Formula & Symmetry & Case & Functional & Remark & Distance from the Ni atom to its nearest neighbour, Se (charge +1) [Å] & Displacement of the Ni atom from the lattice site (charge +1) [Å] & Distance from the Ni atom to its nearest neighbour, Se (charge 0) [Å] & Displacement of the Ni atom from the lattice site (charge 0) [Å] \\
\hline
ordered Mg$_{0.5}$Zn$_{0.5}$Se & P$\bar{4}$m2, No. 115 & Ni$_{\mathrm{Mg}}$ center, an ordered alloy & DD-RSH-CAM & this charge state isn't settled & 2.45 & 0.02 & 2.48 & 0.09 \\